DFT results

intermetallic TiNb2Ga2 (space group P4/mbm), Zr substitutional on Ti, 1 in every 6 substituted | r²SCAN | substitution energy: -0.1 eV
intermetallic CaPdAu (space group C2/m), Cu substitutional on Au, 1 in every 12 substituted | HSE | substitution energy: 0.6 eV
CdAg4Ge2S7 (space group Cc), Te substitutional on S (site 6 of 7), 1 in every 14 substituted | HSE | substitution energy: 0.5 eV
Ti4C3N (space group Pm-3m), O substituting for N, 1 in 4 | LDA (remark: doubtful: it includes the strain energy of another functional's geometry) | substitution energy: -1.8 eV